Computed values

At the HSE level, the (110) surface of Mg4La2AuAg (Amm2) (8.0 Å film) shows a WF of 3.44 eV.

At the GGA-PBEsol level, Ca2GeP2 (100) (Cmc21) (film thickness 5.7 Å) shows a WF of 3.36 eV.

At the r²SCAN level, WVO4 (100) (P-421m) (film thickness 9.4 Å) shows a WF of 5.26 eV.

At the GGA-PBEsol level, Ta3Nb4 (110) (I4/mmm) (film thickness 7.0 Å) shows a WF of 4.77 eV.

According to vdW-DF2, V7Ru (100) (I4/mmm) (film thickness 6.3 Å) has a WF of 4.95 eV.

At the HSE level, the (110) surface of Pd5Sn (C2/m) (10.8 Å film) shows a WF of 4.78 eV.

According to MS0, AgF2 (101) (I4/mcm) (film thickness 8.6 Å) has a WF of 6.63 eV.

At the DFT-LDA level, a two-dimensional structure of FeCoPI (Pmm2) (2-layer slab) (remark: doubtful) shows a WF of 3.24 eV.